Computed values

VAl2S4 (space group P-3m1) by r2SCAN+rVV10 -> total magnetic moment per atom 0.0 μ_B/atom
K3SbS4 (space group I-43m) by derived from AFQMC on cohesion (with the RPA's size correction) -> correlation energy contribution to cohesion 1.36 eV per atom
Cu3SbSe4 (space group I-42m) by DFT-r2SCAN -> total magnetic moment per atom 0.0 μ_B/atom
tetragonal TiCaO3 (space group I4/mcm) by r2SCAN, harmonic -> frequency of the lowest-lying optic mode at the Brillouin-zone centre (r²SCAN, imaginary taken as negative) -106 1/cm, highest Γ-point phonon frequency without LO-TO splitting (r2SCAN) 843 1/cm, lowest cell-doubling phonon frequency (r2SCAN, negative if imaginary) -94 1/cm, largest-magnitude imaginary frequency in the r2SCAN phonon spectrum (shown as negative, 0 if none) -106 1/cm, upper limit of the r2SCAN phonon spectrum 843 1/cm
As2Se5 (space group Fdd2) by derived from diffusion Monte Carlo on cohesion (with LDA's fixed nodes) and from the RPA on formation and cohesion (on r2SCAN's orbitals) -> amount by which the random phase approximation underestimates the cohesive energy 0.11 eV per atom
Sn2Ni (space group Fm-3m), (2 1 1) surface, non-spin-polarized by DFT-r2SCAN -> E_surf 0.8 J/m²
fcc Rh, (3 3 1) surface by DFT-r2SCAN -> workfunction 4.7 eV; vs lab value: Rh (fcc, Fm-3m): work function 4.8 eV (photoelectric)
Ga10NiLa2 (space group I4/mmm) by DFT-r2SCAN -> mass per unit volume 6.98 g/cm³, energy relative to competing phases -10 meV atom⁻¹, cohesive energy Ec 3.69 eV per atom, Fermi-level density of states 0.23 per eV per atom